Simulation summary

At the DD-r2SCAN level, N on Ga's site in wurtzite GaN (space group P63mc) (net spin 0 μB at charge +2 and 1 μB at charge +1, in a metastable form at charge +1) (remark: a lower electronic state was found; such barriers missed their lab check, and real ones can be far lower) shows a ΔEb for electron capture, q = +2 (classical, from potential energy curves along the configuration coordinate) of 1.04 eV, a non-radiative electron-capture barrier by Marcus theory, starting from charge state +2 of 0.73 eV, a classical activation energy for hole capture at charge +1, from the CC diagram of 0.08 eV and a Marcus barrier height for hole trapping at the defect with charge +1 of 0.02 eV.
According to HSE06, a substitutional Ca impurity at the Si site in 4H-SiC (k configuration on the Si sublattice, M(q = -1) = 1 μ_B, M(q = -2) = 0 μ_B) (remark: such barriers missed their lab check, and real ones can be far lower) has a ΔEb for electron capture, q = -1 (classical, from potential energy curves along the configuration coordinate) of 0.72 eV, a non-radiative electron-capture barrier by Marcus theory, starting from charge state -1 of 0.78 eV and a Marcus barrier height for hole trapping at the defect with charge -2 of 0.74 eV.
According to HISS, Sc on Si's site in α-quartz SiO2 (space group P3221) (net spin 1 μB at charge 0 and 0 μB at charge -1) (remark: the carrier changes its orbital on the way; from an extrapolated curve; such barriers missed their lab check, and real ones can be far lower) has a classical activation energy for hole capture at charge -1, from the CC diagram of 0.08 eV.
According to r2SCAN, a N interstitial defect next to a H interstitial defect in monoclinic HfO2 (space group P2_1/c) (total magnetic moment 0 μB for q = +2 and 1 μB for q = +1, metastable configuration at q = +2) (remark: a lower electronic state was found; one charge is never the lowest (negative U); one vibration describes it poorly; from an extrapolated curve; such barriers missed their lab check, and real ones can be far lower) has a ΔEb for electron capture, q = +2 (classical, from potential energy curves along the configuration coordinate) of 0.04 eV.